AM05 predicts that a sheet of ZrF4 (space group Ccce) (1 layer) has a valence band maximum below the vacuum level of 9.73 eV.
DFT (PBEsol) predicts that the (100) surface plane of tetragonal Cs₂AuBr₇ (space group I4/mmm, No. 139) (film thickness 4.0 Å) has a valence band maximum below the vacuum level of 5.72 eV.
r²SCAN+D3(BJ) predicts that the (010) surface of Al3B2P4As (space group Cm) (7.1 Å film) has a valence band maximum below the vacuum level of 5.59 eV.
r2SCAN meta-GGA gives the (100) surface plane of monoclinic Mg₂Sn₂GeO₈ (space group C2/m, No. 12) (film thickness 5.0 Å) a valence band maximum below the vacuum level of 7.39 eV.
HSE06 hybrid DFT gives the (010) surface plane of monoclinic SrLaAgSe₃ (space group P2₁/m, No. 11) (film thickness 8.5 Å) a valence band maximum below the vacuum level of 5.39 eV.
HISS gives the (112̄0) surface plane of hexagonal Y₂PdAs₂ (space group P6₃mc, No. 186) (film thickness 8.5 Å) (remark: doubtful: this k-mesh is coarse for a metal) a valence band maximum below the vacuum level of 4.07 eV.
DFT (PBEsol) predicts that the (112̄0) surface plane of hexagonal KTe (space group P6₃/mmc, No. 194) (film thickness 11.1 Å) has a valence band maximum below the vacuum level of 3.27 eV.
TASK gives the (010) surface of YMoN3 (space group P21/m) (3.6 Å film) a valence band maximum below the vacuum level of 4.18 eV.
HSE12 predicts that the (010) surface plane of monoclinic Mg₅CdS₆ (space group C2/m, No. 12) (film thickness 5.5 Å) has a valence band maximum below the vacuum level of 5.09 eV.
DFT (PBEsol) gives the (010) surface plane of monoclinic CdZnSeTe (space group Cc, No. 9) (film thickness 17.2 Å) a valence band maximum below the vacuum level of 5.39 eV.
sX-LDA gives the (100) surface of Bi3SbS6 (space group Cmc21) (10.9 Å film) (remark: doubtful: the cells may differ in a second way, such as a distortion that only some of them made, so their differences needn't come from the stated change) a valence band maximum below the vacuum level of 5.69 eV.
r²SCAN+rVV10 predicts that the (112̄0) surface plane of trigonal RbLiRhF₆ (space group P312, No. 149) (film thickness 7.9 Å) has a valence band maximum below the vacuum level of 7.04 eV.